| crystal | space group | case | theory | result |
|---|---|---|---|---|
| AlIn₅As₆ | Cm, no. 8 | (010)-oriented surface, 12.8 Å film | PBEsol | surface energy 0.55 J m⁻² |
| BeZn₂S₃ | P3m1, no. 156 | - | r2SCAN | cell volume per atom 17.8 A^3/atom |